DFT results

Crystal  System  Theory  Remark  Piezoelectrically stiffened longitudinal sound velocity along the c axis [km s⁻¹]
wurtzite Al0.67Sc0.33N carrying Ti on the cation sublattice at 4.17% site occupancy and C on the anion sublattice at 4.17% site occupancy  fully relaxed, single Al30Sc16Ti2C2N46 SQS  HSE06 hybrid DFT  -  8.66
wurtzite GaN with Lu on 16.7% of the cation sites  (0001) film at -2% biaxial strain, one quasi-random Ga40Lu8N48 cell  DFT (PBEsol)  not checked against measurements  6.76
wurtzite AlN with 33.3% La on the cation sublattice  (0001) film, in-plane biaxial strain +1%, a single quasi-random Al32La16N48 configuration  r2SCAN+rVV10  not checked against measurements  7.10
wurtzite AlN with 33.3% Dy on the cation sublattice  fully relaxed, single Al32Dy16N48 SQS  HSE06 hybrid DFT  -  6.82
wurtzite GaN with Zr on 12.5% of the cation sites and compensating vacancies on 4.17% of the cation sites  stress-free, one quasi-random Ga40Zr6N48 cell  HSE06 hybrid DFT  not checked against measurements  7.15
wurtzite Ga0.75Sc0.25N with Y on 12.5% of the cation sites  stress-free, one quasi-random Ga30Sc12Y6N48 cell  r2SCAN+rVV10  not checked against measurements  6.73
wurtzite Al0.67Sc0.33N with 8.33% La on the cation sublattice  (0001) film, in-plane biaxial strain -2%, a single quasi-random Al28Sc16La4N48 configuration  DFT-LDA  not checked against measurements  8.22
wurtzite AlN with 8.33% In on the cation sublattice  (0001) film, in-plane biaxial strain -2%, a single quasi-random Al44In4N48 configuration  DFT (PBEsol)  not checked against measurements  10.42
wurtzite AlN with 41.7% Lu on the cation sublattice  fully relaxed, single Al28Lu20N48 SQS  DFT-LDA  -  5.88
wurtzite GaN with 33.3% In on the cation sublattice  (0001) film, in-plane biaxial strain +2%, a single quasi-random Ga32In16N48 configuration  DFT (PBEsol)  not checked against measurements  6.76
wurtzite GaN with Si on 18.8% of the cation sites and compensating vacancies on 6.25% of the cation sites  stress-free, one quasi-random Ga36Si9N48 cell  DFT-LDA  not checked against measurements  8.26
wurtzite GaN with Sc on 33.3% of the cation sites  (0001) film at -2% biaxial strain, one quasi-random Ga32Sc16N48 cell  DFT-LDA  not checked against measurements  7.44